First-principles data

formula; space group; functional; result
Y3CNF2; R-3m, no. 166; r2SCAN meta-GGA; formation energy from the elements -2.45 eV atom⁻¹
Pt3Ga on Os-covered Ir(111) with an applied strain of −2% at 150 °C; -; RPBE; "d-band center ε_d -2.78 eV; minimum site-exchange energy with the second layer 1.69 eV; adsorption energy of CO -0.826 eV"